First-principles data

Crystal, Space group, System, Method, Remark, Heat of solution from its element [eV]
L10 PtNi, P4/mmm, Ge at infinite dilution, DFT-r2SCAN, it replaces Ni; with a chemical potential of -0.16 eV for the replaced atom, -0.71
Pd3B, Pnma, dilute Fe solute, DFT-r2SCAN, it replaces Pd; with a chemical potential of -0.23 eV for the replaced atom, 0.35